DFT results

Crystal, Space group, System, Functional, Remark, Result
Al3Ti (titanium trialuminide), "I4/mmm, no. 139", "off-center F on Ti's site, D0_22 structure", LAK + defect scattering theory, not checked against measurements, orientationally averaged specific residual resistivity (dilute limit) 42.0 μΩ cm per at.%
Ir(111) with 1.0 F per nm² on its terrace, -, "etch step *IrF4 + *F → IrF5(g) (the Ir is an adatom, and takes F from the terrace), 1.02 nm² cell", r2SCAN+rVV10, not checked against measurements, energy change to the adsorbed product in its lowest-energy binding mode found 0.12 eV
GaMe3-adsorbed clean W(110) slab, -, "non-dissociative adsorption, θ = 0.88 nm⁻²", r2SCAN+rVV10, "at best metastable, as a reacted form is lower in r2SCAN+rVV10", Bader net charge on the adsorbed molecule or its fragments -0.47 e; change in work function on adsorption (ΔΦ) -0.60 eV
monoclinic hafnia, -, nickel on the hafnium site, r2SCAN with HSE06 band edges, less sure for a partly filled d or f shell; the host's gap may be too narrow; this method missed its lab check, (2+/0) level relative to the valence band maximum 0.71 eV; (2+/0) level's depth below the conduction band minimum 4.97 eV; (0/−) level relative to the valence band maximum 1.42 eV; (0/−) level's depth below the conduction band minimum 4.26 eV; (−/2−) level relative to the valence band maximum 1.83 eV; (−/2−) level's depth below the conduction band minimum 3.86 eV
bare TiN(100) versus amorphous SiO2 with 4.1 OH per nm², -, "initial uptake of HfCl4 after the inhibitor acetylacetone (enol) (100 Pa; a layer with a one-molecule gap in each cell wherever it stays), precursor partial pressure 10 Pa", transition-state theory on r2SCAN+rVV10 (no better than guessing on published processes), "this method missed its lab check on sticking probabilities; first steps on ideal surfaces, not a film's selectivity; one patch of a glass that a learned potential made; the slab has a lower form; this approach missed its lab check on selectivity; uptake on TiN(100) is rough", base-10 logarithm of the TiN(100)-to-SiO2 uptake rate ratio at 150 °C 0.0; base-10 logarithm of the TiN(100)-to-SiO2 uptake rate ratio at 250 °C 0.0; base-10 logarithm of the TiN(100)-to-SiO2 uptake rate ratio at 350 °C 0.0
single Re atom on freestanding 1T-SnS2 monolayer with two S vacancies at nearest sites on opposite faces, -, in its adsorbed configuration, r2SCAN+rVV10, -, net atomic charge of Re from Bader analysis 0.45 e; Hirshfeld moment on Re 0.58 Bohr magnetons; net magnetic moment (spin) 1 Bohr magnetons; shortest Re–S interatomic distance 2.21 Å; shortest Re–Sn interatomic distance 2.54 Å
SiH2Cl2 adsorbed on β-Si3N4(0001) with 6.0 NH2 and 6.0 NH per nm², -, "coverage 0.67 per nm², intact", ωB97M-V//r2SCAN+rVV10, not checked against measurements, "electronic adsorption energy ΔE_ads, exothermic negative -0.65 eV"
wurtzite GaN with Mg on 12.5% of the cation sites and Si on 12.5% of the cation sites, -, "stress-free, one quasi-random Ga36Mg6Si6N48 cell", r2SCAN+rVV10, the same calculation in HSE06 missed its lab check, calculated VBM–CBM gap (counting any defect levels) 2.1 eV
ferroelectric LiTaO3, R3c, Ge on Li's site, DD-RSH-CAM, this charge state isn't settled, "shortest Ge–O bond length, q = +3 1.87 Å; displacement of Ge from the lattice site in charge state +3 0.23 Å; shortest Ge–O bond length, q = +1 2.19 Å; displacement of Ge from the lattice site in charge state +1 0.08 Å"
"hydroxylated monoclinic ZrO2(-111), with 4.5 bridging OH per nm²", -, "surface Zr atom (bonded to 6 O, and to O of the adsorbate; 1.2 Å below the adsorbate-free surface's top heavy atom) beside reacted EtCOOH (split into C3H5O2 (on Zr) and H (on O)), coverage 0.75 per nm²", HSE06 ΔSCF on r2SCAN+rVV10 geometries, "its lab check passed, but had no case like this; other products may be lower; less sure for a transition metal in a compound", Zr 3d5/2 chemical shift referenced to the substrate's own Zr 3d5/2 line 0.35 eV
free-standing monolayer h-BN hosting Sb at one B site beside one missing N atom, -, -, HSE, "such sites, shapes and spins missed their lab check", "net magnetic moment from spin at q = -1 0.0 Bohr magnetons; nearest-neighbor Sb–B distance in charge state -1 2.23 Å; net atomic charge of Sb from Bader analysis, charge state -1 0.92 e"
a 2-atom Ir cluster on bare ZrN(100), -, unreacted with the surface, RPBE, the same calculation in r2SCAN+rVV10 missed its lab check; the program warned about an electronic state, energy of the heaped or upright form less the flat-lying form 1.15 eV
bare Mo(110), -, "C atom (in CH3; bonded to 3 H, and to 3 Mo of the surface; one of 2 alike) of reacted InMe3 (split into CH3In (on Mo) and 2 × CH3 (on Mo)), coverage 0.89 per nm²", r2SCAN ΔSCF on r2SCAN+rVV10 geometries, not checked against measurements; other products may be lower, "C 1s binding energy shift with respect to C bound to 3 H and one In in gaseous trimethylindium after addition of the adsorbate-free substrate's work function -0.52 eV; initial-state part of the C 1s shift (relative to C bonded to 3 H and In in gaseous InMe3, after adding the adsorbate-free surface's work function) 2.19 eV; final-state (screening) part of the C 1s shift (relative to C bonded to 3 H and In in gaseous InMe3, after adding the adsorbate-free surface's work function) -2.71 eV"
perovskite SrZrO3 with 4 Sr replaced by Ba in a supercell of 8 formula units, -, "disorder represented by one SQS, zero external stress, Pmm2 space group, a ≤ b ≤ c in pseudocubic notation", GGA-PBEsol, not checked against measurements, a-axis length 4.125 Å; b 4.130 Å; lattice parameter c 4.153 Å; V per formula unit 70.77 Å³; average cation–anion–cation bond angle between linked octahedra 162.2 °
gas-phase dissociation YHEt2⁻ (rearranged) → YEt2 + H⁻, -, -, ωB97M-V//ωB97X-D3(BJ), not checked against measurements, dissociation energy D_0 2.86 eV
additional N atom in a-Ta2N, -, "average over structural realizations, fractional occupancy 0.5 at the lowest-energy site, at equilibrium in an ideal N2 atmosphere", r²SCAN, not checked against measurements; a learned potential made the glass, decimal logarithm of the gas-phase pressure in bar at 25 °C -73.5; decimal logarithm of the gas-phase pressure in bar at 100 °C -56.9; decimal logarithm of the gas-phase pressure in bar at 400 °C -27.4